First-principles data

| Compound | System | Theory | Remark | Result |
|---|---|---|---|---|
| added argon atom in amorphous Ru<sub>50</sub>Ta<sub>50</sub> | in one cell, at the most stable site, with nearby atoms Ta 2.55, Ru 2.63, Ta 2.64, Ta 2.76, Ru 2.89, Ta 2.90, Ta 3.24 Å away, without zero-point energy | DFT-r2SCAN | not checked against measurements; a most stable site has a host atom moved to another place, and a lower one may have been missed; a learned potential made the glass | solution energy at the most stable site (per atom, from Ar gas) 6.40 eV |
| added bromine atom in amorphous Ti<sub>35</sub>Si<sub>22</sub>N<sub>43</sub> | mean over cells, without zero-point energy | PBEsol on rescaled r²SCAN geometries | not checked against measurements; a site's energy may be too low, if the glass itself settled; a most stable site has a host atom moved to another place, and a lower one may have been missed; the glass itself settled at a site, which makes this unsure; a learned potential made the glass | solution energy at the most stable site (per atom, from Br2 gas) -1.29 eV |